DFT results

1. amorphous Ga-Zn-O with Ga:Zn = 1:5, Ga atom (bonded to 4 O; 3.37 Å from the defect) at interstitial H (charge -1; as H on metal; nearest metals Zn at 1.6 Å, Zn at 2.7 Å, Zn at 2.8 Å, Zn at 3.0 Å and Zn at 3.2 Å): r²SCAN (remark: such values missed their lab check; a learned potential made the glass; usually not the lowest form at this charge; includes a lasting rearrangement of the glass) ⁷¹Ga quadrupole coupling constant (C_Q) 15.5 MHz, asymmetry η_Q of the quadrupole coupling tensor 0.53
2. amorphous InGaZnO₄, Ga atom (bonded to 4 O; to 6 O without the defect; 2.38 Å from the defect) at an O vacancy (charge +2; the missing O was bonded to 2 In and 1 Ga; nearest metals Ga at 2.4 Å, In at 2.5 Å, In at 2.5 Å, Ga at 3.0 Å and Zn at 3.1 Å): r²SCAN (remark: such values missed their lab check; a learned potential made the glass) ⁷¹Ga quadrupole coupling constant (C_Q) -21.1 MHz, asymmetry η_Q of the quadrupole coupling tensor 0.48